When aluminum-site scandium (Sc_Al) in corundum (Al2O3) (charge +1, spin 1/2, about C1 symmetry, nucleus: Al with 6 O at 1.82 to 1.99 Å, 1.86 Å from the atom with the most spin) is calculated with DD-PBE0 on HSE06 geometries (remark: the isotropic part lacks core polarization), the ²⁷Al isotropic hyperfine coupling constant is -26.9 MHz and the b(²⁷Al) = (A∥ − A_iso)/2 is 0.91 MHz.
We ran DD-PBE0 on HSE06 geometries on nitrogen-site antimony (Sb_N) in AlN (charge +2, spin 1, about Cs symmetry, nucleus: Al with 4 N at 1.87 to 2.04 Å, 1 Sb at 2.56 Å and 3 Al at 2.57 to 2.58 Å, 2.56 Å from the atom with the most spin) (remark: the isotropic part lacks core polarization) and found that its ²⁷Al isotropic hyperfine coupling constant is -18.9 MHz and its b(²⁷Al) = (A∥ − A_iso)/2 is 2.81 MHz.